Formula  Case  Method  Remark  Energy of the +1/-1 transition level relative to the valence-band edge of InAs [eV]  Trap level (+1/-1) below E_C of InAs [eV]  Thermodynamic charge-state transition energy (+1/-1) measured from the valence band top of amorphous HfO₂ [eV]  (+1/-1) charge transition level below the CBM of amorphous HfO₂ [eV]  Energy of the -2/-3 transition level relative to the valence-band edge of InAs [eV]  Trap level (-2/-3) below E_C of InAs [eV]
In vacancy near the HfO₂/InAs(001) interface with In termination  in InAs, 0.2 Å from HfO₂/InAs interface 2, lower cation-terminated InAs(001) face, site coordinated by 2 As and 3 O  HSE06  one site in one model; one charge is only metastable; includes a wider rearrangement of the stack; the defect moves or rebonds away from this site; not converged with the cell's size; this method missed its lab check  0.60  -0.35  2.76  2.80  0.70  -0.45